Computed values

## Si0.5Ge0.5(001)-(2×1) at the Si in-plane lattice parameter (ε = −2.0%), otherwise clean, reaction SnH2* → SnH* + H* (decomposition of an adsorbed fragment; the group's H moves to a surface Ge atom that is bonded to its site) bridging neighbouring atoms of two dimers in one row (Si and Si), 2.36 nm² slab cell
r2SCAN+rVV10 results
remark: one random arrangement of the alloy
R(H-Ge) in the transition-state geometry, new bond: 2.13 Å
R(Sn-H) in the transition-state geometry, bond broken: 1.88 Å
lower bound on the TS imaginary frequency: 253 1/cm